Simulation summary

Q: What does SCAN give for NbPd (space group P2/m)?
A: The average volume per atom is 16 A^3/atom.